Calculated properties

## (112)-oriented NbP surface in I4$_{1}$md, #109
DFT (PBEsol) results
surface energy: 2.41 J/m²

## SnSb2Te4 in R-3m
HSE06+D3 results
calculated least direct gap: 0.22 eV
calculated band gap with spin-orbit coupling: 0.18 eV
density: 6.81 g/cm³
energy above competing phases: 0 meV/atom
observed: density 6.493 g/cm³ (trigonal, calculated from lattice parameters)

## (10$\bar{1}$0)-oriented Sc$_{3}$Zr$_{2}$Sb$_{3}$ surface in P6$_{3}$/mcm, #193
RPBE results
adsorption energy of O by RPBE: -3.16 eV

## (10$\bar{1}$0)-oriented Y$_{2}$CTe surface in P6$_{3}$/mmc, #194
r2SCAN meta-GGA results
work function: 3.95 eV

## Ba$_{3}$Ti$_{3}$O$_{8}$ in C2/m, #12
r2SCAN+rVV10 results
density: 5.86 g/cm³
energy above competing phases: 28 meV/atom
cohesive energy: 6.47 eV/atom
states at Fermi level: 0.19 per eV per atom

## LiPrP in P4/nmm, #129
r2SCAN+rVV10 results
volume: 19.9 Å³ per atom

## K$_{3}$I$_{2}$Br in P$\bar{3}$m1, #164
HSE06 hybrid DFT results
calculated least direct gap: 4.86 eV
calculated band gap with spin-orbit coupling: 4.52 eV

## (100)-oriented InVO$_{4}$ surface in I4$_{1}$/amd, #141
r2SCAN meta-GGA results
surface energy: 0.53 J/m²

## (131)-oriented Pr$_{5}$Eu surface in Cmmm, #65
r2SCAN meta-GGA results
surface energy: 0.74 J/m²

## K$_{4}$Au$_{7}$Ge$_{2}$ in R$\bar{3}$m, #166
r2SCAN meta-GGA results
calculated band gap: 0.00 eV

## (112)-oriented YPd$_{2}$Si$_{2}$ surface in I4/mmm, #139
DFT (PBEsol) results
work function: 4.38 eV

## CaBi$_{2}$Se$_{4}$ in P2/m, #10
HSE06 hybrid DFT results
calculated band gap: 1.45 eV

## (10$\bar{1}$0)-oriented Zr$_{2}$SnN surface in P6$_{3}$/mmc, #194
r2SCAN meta-GGA results
surface energy: 1.27 J/m²

## stannite Cu2CdSiTe4 in I-42m
r2SCANh results
formation energy: -0.29 eV per atom

## Sn(PO$_{4}$)(OH) in P$\bar{1}$, #2
HSE06 hybrid DFT results
formation energy: -1.88 eV per atom

## HfPtZn2 in Cmcm, neutral Zn vacancy, Zn-rich
r2SCAN meta-GGA results
formation energy: 1.36 eV